Simulation summary

When an O atom (neighbours Ga at 1.83 Å (which has 3 O), Ga at 1.87 Å (4 O), Zn at 1.89 Å (4 O); 3.31 Å from the defect) at an O vacancy (charge +1; the missing O was bonded to 3 Ga and 1 Zn; nearest metals Ga at 1.6 Å, Zn at 2.2 Å, Ga at 2.5 Å, Ga at 2.5 Å and Ga at 3.2 Å) in a-GaZnO (Ga:Zn = 5:1) is calculated with LAK on r2SCAN geometries (remark: a learned potential made the glass; this form is never the stable one in HSE06), the s-orbital spin population in the atom's PAW sphere is 0.006 electrons and the p-orbital spin population in the atom's PAW sphere is 0.058 electrons.